Calculated properties

Compound; Space group; Case; Method; Result
Sc3In3Ga2N8; P2/m; -1.2% biaxial strain in the (010) plane; GGA-PBEsol; "energy relative to the unstrained cell 4.177 meV/atom; mean in-plane stress, positive in tension -5.004 GPa"
orthorhombic Mo8NbTa; Cmmm, no. 65; +2% biaxial strain in the (001) plane, other dimensions held; BEEF-vdW; "energy relative to the unstrained cell 19.36 meV/atom; mean in-plane stress, positive in tension 9.685 GPa"
tetragonal ZnCu2I4; I-42m, no. 121; +2% uniaxial strain along [100], other dimensions held; GGA-PBEsol; "energy relative to the unstrained cell 1.234 meV/atom; uniaxial stress, positive in tension 0.651 GPa"
rhombohedral TaLaBa2O6; R-3, no. 148; -1% biaxial strain in the (0001) plane; PET-OMat-S (machine-learned potential); "energy relative to the unstrained cell 2.099 meV/atom; mean in-plane stress, positive in tension -2.004 GPa"
2H-silicon carbide; -; +2.4% biaxial strain in the (11-20) plane, other dimensions held; Tersoff (force field); "energy relative to the unstrained cell 20.50 meV/atom; mean in-plane stress, positive in tension 13.29 GPa"
Cs2AgBiBr6; Fm-3m; +1% biaxial strain in the (001) plane; PET-OMat-S (machine-learned potential); "energy relative to the unstrained cell 0.548 meV/atom; mean in-plane stress, positive in tension 0.249 GPa"
ZnCd3SSe2Te; Cm; +2% uniaxial strain along [010]; GGA-PBEsol; "energy relative to the unstrained cell 1.592 meV/atom; uniaxial stress, positive in tension 0.941 GPa"
thortveitite-type In2Ge2O7; C2/m; +1.5% biaxial strain in the (001) plane; PET-OMAD-S (machine-learned potential); "energy relative to the unstrained cell 3.141 meV/atom; mean in-plane stress, positive in tension 2.529 GPa"